First-principles data

At the r2SCAN+rVV10 level, Tl3Si26 (R3m) shows an energy relative to competing phases of 40 meV per atom and a N(E$_{F}$) of 0.05 per eV per atom.

At the r²SCAN level, Rh$_{2}$AgSn (Fm$\bar{3}$m, No. 225) shows an energy relative to competing phases of 28 meV per atom and a N(E$_{F}$) of 0.40 per eV per atom.

At the r²SCAN level, Tl$_{2}$Mg$_{12}$Cd$_{4}$InAlSe$_{18}$ (Pm, No. 6) shows an energy relative to competing phases of 47 meV per atom and a crystal binding energy relative to isolated atoms of 3.26 eV/atom.

According to r2SCAN+U, BiFeO$_{4}$ (P2/c, No. 13) has an energy relative to competing phases of 33 meV per atom.

According to r²SCAN, TaNb$_{11}$Si$_{11}$B (Imm2, No. 44) has an energy relative to competing phases of 80 meV per atom, a crystal binding energy relative to isolated atoms of 6.25 eV/atom and a N(E$_{F}$) of 0.47 per eV per atom.

At the r²SCAN level, Pd$_{9}$Au$_{2}$Hg$_{2}$InSb$_{2}$ (Cmmm, No. 65) shows an energy relative to competing phases of 34 meV per atom.

According to r2SCAN+rVV10, PtInTe$_{4}$ (P2/m, No. 10) has an energy relative to competing phases of 45 meV per atom and a N(E$_{F}$) of 0.32 per eV per atom.

At the r2SCAN+rVV10 level, ordered InSb$_{0.5}$As$_{0.5}$ (P2$_{1}$2$_{1}$2$_{1}$, No. 19) shows an energy relative to competing phases of 78 meV per atom.